First-principles data

formula	system	functional	remark	isotropic hyperfine constant A$_{iso}$ of ¹¹⁵In [MHz]	¹¹⁵In hyperfine coupling tensor principal component (smallest in magnitude) [MHz]	middle eigenvalue of the In-115 hyperfine matrix (ordered by magnitude) [MHz]	largest-magnitude principal value of the ¹¹⁵In hyperfine tensor [MHz]
non-crystalline In–Ga–Zn oxide with [In]:[Ga]:[Zn] = 4:1:1	In atom (neighbours O at 2.12, 2.13, 2.14, 2.15 and 2.18 Å; nearest metal In at 2.99 Å; 2.16 Å from the defect) with the most spin in its sphere at an O vacancy (charge +1; the missing O was bonded to 4 In; nearest metals In at 2.2 Å, In at 2.3 Å, In at 2.5 Å, In at 2.7 Å and Ga at 3.3 Å)	r2SCAN	not checked against measurements; a learned potential made the glass; it may ionize in a larger cell; this method's Ga and In couplings were 30 to 70% too small in two measured radicals; the isotropic part lacks core polarization; this form is never the stable one in HSE06	1280	1236	1238	1365
amorphous InGaZnO4 of low density (5.53 g/cm³)	In atom (neighbours O at 2.05, 2.09, 2.10, 2.20 and 2.23 Å; nearest metal Ga at 3.07 Å; 3.52 Å from the defect) at interstitial H (charge 0; as H on metal; nearest metals Zn at 1.7 Å, Zn at 1.7 Å, Ga at 3.0 Å, Zn at 3.3 Å and In at 3.4 Å)	HSE06 on r²SCAN geometries	a learned potential made the glass; the structure isn't a minimum in HSE06; this method's Ga and In couplings were 30 to 70% too small in two measured radicals; the isotropic part lacks core polarization; this form is never the stable one in HSE06	-23.9	-23.4	-23.8	-24.4
non-crystalline In–Ga–Zn oxide with [In]:[Ga]:[Zn] = 1:1:2	In atom (neighbours O at 2.14, 2.14, 2.15, 2.16, 2.33 and 2.35 Å; nearest metal In at 3.17 Å; 2.94 Å from the defect) at interstitial H (charge 0; as H on metal; nearest metals Zn at 1.8 Å, Ga at 2.7 Å, Zn at 2.9 Å, In at 2.9 Å and In at 3.2 Å)	LAK on r²SCAN geometries	a learned potential made the glass; the structure isn't a minimum in HSE06; the isotropic part lacks core polarization; this form is never the stable one in HSE06	-38.8	-37.7	-38.9	-39.8
non-crystalline In–Ga–Zn oxide with [In]:[Ga]:[Zn] = 2:1:3	In atom (neighbours O at 2.17, 2.18, 2.20, 2.20, 2.20 and 2.26 Å; nearest metal Zn at 3.16 Å; 5.67 Å from the defect) at an O vacancy holding one H (charge 0; as H on metal; the missing O was bonded to 2 In and 1 Zn; nearest metals Zn at 1.8 Å, In at 2.1 Å, In at 2.3 Å, In at 3.4 Å and Zn at 3.4 Å)	r2SCAN	not checked against measurements; a learned potential made the glass; it may ionize in a larger cell; this method's Ga and In couplings were 30 to 70% too small in two measured radicals; the isotropic part lacks core polarization; this form is never the stable one in HSE06	97.0	94.0	94.0	102
amorphous In-Ga-Zn oxide (In:Ga:Zn = 3:1:2)	In atom (neighbours O at 2.05, 2.10, 2.10, 2.20 and 2.20 Å; nearest metal Zn at 2.98 Å; 5.02 Å from the defect) at an O vacancy (charge +1; the missing O was bonded to 3 In and 1 Ga; nearest metals In at 2.0 Å, In at 2.2 Å, In at 2.3 Å, Ga at 2.9 Å and Zn at 3.2 Å)	HSE06 on r²SCAN geometries	not checked against measurements; a learned potential made the glass; this method's Ga and In couplings were 30 to 70% too small in two measured radicals; the isotropic part lacks core polarization; this form is never the stable one in HSE06	29.7	28.1	28.4	32.5
non-crystalline In–Ga–Zn oxide with [In]:[Ga]:[Zn] = 10:1:1	In atom (neighbours O at 2.15, 2.17, 2.17, 2.19, 2.20 and 2.26 Å; nearest metal Ga at 3.02 Å; 5.28 Å from the defect) at an O vacancy (charge +1; the missing O was bonded to 3 In; nearest metals In at 1.7 Å, In at 2.1 Å, In at 2.7 Å, In at 3.0 Å and In at 3.5 Å)	LAK on r²SCAN geometries	not checked against measurements; a learned potential made the glass; the structure isn't a minimum in HSE06; the isotropic part lacks core polarization; this form is never the stable one in HSE06	33.3	30.5	30.9	38.5
amorphous ternary oxide containing indium and gallium in a mole ratio of 1 to 2	In atom (neighbours O at 2.07, 2.08, 2.12, 2.14 and 2.39 Å; nearest metal Ga at 3.14 Å; 5.3 Å from the defect) at an O vacancy (charge +1; the missing O was bonded to 1 In and 2 Ga; nearest metals Ga at 1.7 Å, In at 1.9 Å, Ga at 2.3 Å, In at 2.7 Å and Ga at 3.5 Å)	r2SCAN	not checked against measurements; a learned potential made the glass; this method's Ga and In couplings were 30 to 70% too small in two measured radicals; the isotropic part lacks core polarization; this form is never the stable one in HSE06	70.2	68.9	69.2	72.4
amorphous ternary oxide containing indium and zinc in a mole ratio of 2 to 1	In atom (neighbours O at 2.15, 2.16, 2.18, 2.19 and 2.24 Å; nearest metal Zn at 3.00 Å; 3.81 Å from the defect) at an O vacancy (charge +1; the missing O was bonded to 3 In and 1 Zn; nearest metals In at 1.8 Å, In at 2.2 Å, Zn at 2.2 Å, In at 2.8 Å and In at 3.6 Å)	LAK on r²SCAN geometries	not checked against measurements; a learned potential made the glass; it may ionize in a larger cell; the isotropic part lacks core polarization; this form is never the stable one in HSE06	61.9	60.8	61.2	63.7
non-crystalline In–Ga–Zn oxide with [In]:[Ga]:[Zn] = 1:2:1	In atom (neighbours O at 2.10, 2.12, 2.16, 2.19, 2.20 and 2.23 Å; nearest metal Ga at 2.92 Å; 4.33 Å from the defect) at an O vacancy (charge +1; the missing O was bonded to 1 In and 2 Ga; nearest metals In at 1.7 Å, Ga at 2.0 Å, Ga at 2.0 Å, Ga at 3.6 Å and Ga at 3.8 Å)	HSE06 on r²SCAN geometries	not checked against measurements; a learned potential made the glass; this method's Ga and In couplings were 30 to 70% too small in two measured radicals; the isotropic part lacks core polarization; this form is never the stable one in HSE06	53.0	52.5	53.0	53.6
amorphous In-Ga-Zn oxide (In:Ga:Zn = 3:1:1)	In atom (neighbours O at 2.10, 2.18, 2.21 and 2.21 Å; nearest metal In at 3.06 Å; 1.88 Å from the defect) with the most spin in its sphere at an O vacancy holding one H (charge 0; as H on metal; the missing O was bonded to 3 In; nearest metals In at 1.9 Å, In at 2.1 Å, In at 2.5 Å, Zn at 2.6 Å and In at 3.6 Å)	HSE06 on r²SCAN geometries	not checked against measurements; a learned potential made the glass; this method's Ga and In couplings were 30 to 70% too small in two measured radicals; the isotropic part lacks core polarization; this form is never the stable one in HSE06	2673	2586	2587	2844
non-crystalline In–Ga–Zn oxide with [In]:[Ga]:[Zn] = 4:2:3	In atom (neighbours O at 2.04, 2.18, 2.20, 2.24, 2.31 and 2.31 Å; nearest metal Zn at 3.18 Å; 5.31 Å from the defect) at an O vacancy (charge +1; the missing O was bonded to 1 In, 1 Ga and 1 Zn; nearest metals Ga at 1.9 Å, Zn at 2.3 Å, In at 2.6 Å, Zn at 3.0 Å and In at 3.5 Å)	r2SCAN	not checked against measurements; a learned potential made the glass; it may ionize in a larger cell; this method's Ga and In couplings were 30 to 70% too small in two measured radicals; the isotropic part lacks core polarization; this form is never the stable one in HSE06	86.8	84.0	84.4	92.2
amorphous ternary oxide containing indium and zinc in a mole ratio of 5 to 1	In atom (neighbours O at 2.10, 2.12, 2.15, 2.18 and 2.22 Å; nearest metal In at 3.20 Å; 3.93 Å from the defect) at an O vacancy (charge +1; the missing O was bonded to 3 In; nearest metals In at 2.1 Å, In at 2.5 Å, In at 2.6 Å, In at 3.1 Å and In at 3.3 Å)	HSE06 on r²SCAN geometries	not checked against measurements; a learned potential made the glass; it may ionize in a larger cell; this method's Ga and In couplings were 30 to 70% too small in two measured radicals; the isotropic part lacks core polarization; this form is never the stable one in HSE06	136	135	135	138
amorphous ternary oxide containing indium and gallium in a mole ratio of 1 to 1	In atom (neighbours O at 2.10, 2.12, 2.23, 2.23, 2.24, 2.40 and 2.60 Å; nearest metal Ga at 3.00 Å; 4.77 Å from the defect) at an O vacancy (charge +1; the missing O was bonded to 3 In and 1 Ga; nearest metals Ga at 2.1 Å, In at 2.1 Å, In at 2.3 Å, In at 2.5 Å and Ga at 3.3 Å)	LAK on r²SCAN geometries	not checked against measurements; a learned potential made the glass; the isotropic part lacks core polarization; this form is never the stable one in HSE06	104	102	102	109
amorphous ternary oxide containing indium and zinc in a mole ratio of 1 to 5	In atom (neighbours O at 2.07, 2.07, 2.09, 2.12 and 2.50 Å; nearest metal Zn at 3.13 Å; 3.57 Å from the defect) at interstitial H (charge 0; as H on metal; nearest metals Zn at 1.7 Å, Zn at 1.7 Å, Zn at 2.6 Å, Zn at 2.8 Å and Zn at 2.9 Å)	HSE06 on r²SCAN geometries	a learned potential made the glass; this method's Ga and In couplings were 30 to 70% too small in two measured radicals; the isotropic part lacks core polarization; this form is never the stable one in HSE06	-27.9	-27.5	-27.6	-28.7
amorphous ternary oxide containing indium and gallium in a mole ratio of 3 to 1	In atom (neighbours O at 2.05, 2.13, 2.13, 2.22 and 2.29 Å; nearest metal Ga at 3.27 Å; 2.25 Å from the defect) at an O vacancy (charge +1; the missing O was bonded to 4 In; nearest metals In at 2.2 Å, In at 2.3 Å, In at 2.3 Å, In at 2.4 Å and In at 3.6 Å)	LAK on r²SCAN geometries	not checked against measurements; a learned potential made the glass; it may ionize in a larger cell; the isotropic part lacks core polarization; this form is never the stable one in HSE06	466	444	446	508
non-crystalline In–Ga–Zn oxide with [In]:[Ga]:[Zn] = 5:1:6	In atom (neighbours O at 2.13, 2.15, 2.15, 2.22, 2.24 and 2.26 Å; nearest metal Zn at 2.97 Å; 4.42 Å from the defect) at interstitial H (charge 0; as H on metal; nearest metals Zn at 1.7 Å, In at 2.3 Å, In at 2.5 Å, In at 3.1 Å and Zn at 3.2 Å)	LAK on r²SCAN geometries	a learned potential made the glass; the structure isn't a minimum in HSE06; the isotropic part lacks core polarization; this form is never the stable one in HSE06	-35.2	-33.1	-35.7	-36.9
non-crystalline In–Ga–Zn oxide with [In]:[Ga]:[Zn] = 1:4:1	In atom (neighbours O at 2.08, 2.13, 2.15, 2.25 and 2.27 Å; nearest metal Ga at 2.85 Å; 2.31 Å from the defect) at an O vacancy (charge +1; the missing O was bonded to 1 In, 2 Ga and 1 Zn; nearest metals Ga at 1.8 Å, In at 2.3 Å, Zn at 2.7 Å, Ga at 2.8 Å and Zn at 3.2 Å)	HSE06 on r²SCAN geometries	not checked against measurements; a learned potential made the glass; this method's Ga and In couplings were 30 to 70% too small in two measured radicals; the isotropic part lacks core polarization; this form is never the stable one in HSE06	1069	1030	1034	1143
non-crystalline In–Ga–Zn oxide with [In]:[Ga]:[Zn] = 1:3:6	In atom (neighbours O at 2.07, 2.12, 2.15, 2.30 and 2.34 Å; H at 2.05 Å; nearest metal Zn at 3.04 Å; 2.05 Å from the defect) at an O vacancy holding one H (charge 0; as H on metal; the missing O was bonded to 1 In, 1 Ga and 2 Zn; nearest metals Zn at 1.7 Å, Zn at 1.9 Å, Ga at 2.2 Å, In at 2.3 Å and Zn at 2.8 Å)	r2SCAN	not checked against measurements; a learned potential made the glass; it may ionize in a larger cell; this method's Ga and In couplings were 30 to 70% too small in two measured radicals; the isotropic part lacks core polarization; this form is never the stable one in HSE06	155	145	147	172
amorphous ternary oxide containing indium and zinc in a mole ratio of 1 to 3	In atom (neighbours O at 2.05, 2.07, 2.12, 2.28 and 2.29 Å; nearest metal Zn at 3.07 Å; 4.7 Å from the defect) at an O vacancy (charge +1; the missing O was bonded to 4 Zn; nearest metals Zn at 1.7 Å, Zn at 2.0 Å, Zn at 2.4 Å, Zn at 2.5 Å and Zn at 3.4 Å)	HSE06 on r²SCAN geometries	not checked against measurements; a learned potential made the glass; this method's Ga and In couplings were 30 to 70% too small in two measured radicals; the isotropic part lacks core polarization; this form is never the stable one in HSE06	136	131	132	145
non-crystalline In–Ga–Zn oxide with [In]:[Ga]:[Zn] = 2:1:2	In atom (neighbours O at 2.10, 2.12, 2.12, 2.23, 2.28 and 2.46 Å; nearest metal Ga at 2.93 Å; 5.3 Å from the defect) at an O vacancy (charge +1; the missing O was bonded to 2 In and 1 Ga; nearest metals In at 1.7 Å, In at 2.1 Å, Ga at 2.1 Å, Ga at 3.2 Å and Zn at 3.4 Å)	r2SCAN	not checked against measurements; a learned potential made the glass; it may ionize in a larger cell; this method's Ga and In couplings were 30 to 70% too small in two measured radicals; the isotropic part lacks core polarization; this form is never the stable one in HSE06	94.0	91.6	91.8	98.4
non-crystalline In–Ga–Zn oxide with [In]:[Ga]:[Zn] = 2:1:1	In atom (neighbours O at 2.07, 2.09, 2.19, 2.27 and 2.32 Å; nearest metal Ga at 2.97 Å; 2.39 Å from the defect) at an O vacancy holding one H (charge 0; as H on metal; the missing O was bonded to 3 In and 1 Zn; nearest metals In at 1.8 Å, Zn at 2.1 Å, In at 2.2 Å, In at 2.4 Å and Ga at 3.3 Å)	r2SCAN	not checked against measurements; a learned potential made the glass; it may ionize in a larger cell; this method's Ga and In couplings were 30 to 70% too small in two measured radicals; the isotropic part lacks core polarization; this form is never the stable one in HSE06	1932	1876	1880	2039
non-crystalline In–Ga–Zn oxide with [In]:[Ga]:[Zn] = 1:1:4	In atom (neighbours O at 2.05, 2.10, 2.15, 2.18 and 2.26 Å; nearest metal Zn at 3.06 Å; 5.45 Å from the defect) at an O vacancy (charge +1; the missing O was bonded to 3 Zn; nearest metals Zn at 1.9 Å, Zn at 1.9 Å, Zn at 2.5 Å, Zn at 3.0 Å and Zn at 3.0 Å)	HSE06 on r²SCAN geometries	not checked against measurements; a learned potential made the glass; it may ionize in a larger cell; this method's Ga and In couplings were 30 to 70% too small in two measured radicals; the isotropic part lacks core polarization; this form is never the stable one in HSE06	134	132	132	138
amorphous In-Ga-Zn oxide (In:Ga:Zn = 1:3:2)	In atom (neighbours O at 2.06, 2.07, 2.11 and 2.20 Å; nearest metal Zn at 3.11 Å; 2.26 Å from the defect) at an O vacancy (charge +1; the missing O was bonded to 2 In and 1 Ga; nearest metals In at 1.6 Å, In at 2.3 Å, Ga at 2.8 Å, Zn at 3.3 Å and Ga at 3.4 Å)	LAK on r²SCAN geometries	not checked against measurements; a learned potential made the glass; the isotropic part lacks core polarization; this form is never the stable one in HSE06	331	296	299	398
non-crystalline In–Ga–Zn oxide with [In]:[Ga]:[Zn] = 3:2:1	In atom (neighbours O at 2.11, 2.16, 2.17, 2.18 and 2.21 Å; H at 2.00 Å; nearest metal Ga at 3.06 Å; 1.97 Å from the defect) at an O vacancy holding one H (charge 0; as H on metal; the missing O was bonded to 2 In and 1 Ga; nearest metals Ga at 1.9 Å, In at 2.0 Å, In at 2.3 Å, Ga at 3.3 Å and Zn at 3.4 Å)	HSE06 on r²SCAN geometries	not checked against measurements; a learned potential made the glass; it may ionize in a larger cell; this method's Ga and In couplings were 30 to 70% too small in two measured radicals; the isotropic part lacks core polarization; this form is never the stable one in HSE06	229	214	215	259
amorphous In-Ga-Zn oxide (In:Ga:Zn = 5:1:3)	In atom (neighbours O at 2.07, 2.13, 2.20, 2.24 and 2.29 Å; H at 1.96 Å; nearest metal Zn at 3.02 Å; 1.96 Å from the defect) at interstitial H (charge 0; as H on metal; nearest metals Zn at 1.8 Å, In at 2.0 Å, In at 2.7 Å, Zn at 2.9 Å and Zn at 3.6 Å)	HSE06 on r²SCAN geometries	a learned potential made the glass; the structure isn't a minimum in HSE06; this method's Ga and In couplings were 30 to 70% too small in two measured radicals; the isotropic part lacks core polarization; this form is never the stable one in HSE06	-124	-72.0	-147	-151
amorphous ternary oxide containing indium and zinc in a mole ratio of 1 to 1	In atom (neighbours O at 2.07, 2.11, 2.12, 2.18 and 2.52 Å; nearest metal In at 3.10 Å; 2.43 Å from the defect) at an O vacancy (charge +1; the missing O was bonded to 4 In; nearest metals In at 2.1 Å, In at 2.3 Å, In at 2.4 Å, In at 2.4 Å and Zn at 3.3 Å)	LAK on r²SCAN geometries	not checked against measurements; a learned potential made the glass; it may ionize in a larger cell; the isotropic part lacks core polarization; this form is never the stable one in HSE06	169	164	165	177